Computed values

formula; symmetry; system; functional; unpaired-electron count n_unp at a net charge of +1; unpaired-electron count n_unp at a net charge of 0; unpaired-electron count n_unp at a net charge of -1
tetragonal bismuth pentafluoride; I4/m, tetragonal; Sn-on-Bi substitution (Sn_Bi); r²SCAN+rVV10 with HSE06 band edges; 0.00; 1; 0.00
monoclinic AlCaSiO4F; C2/c, monoclinic; F vacancy (V_F); r²SCAN with HSE06 band edges; 0.00; 1; 0.00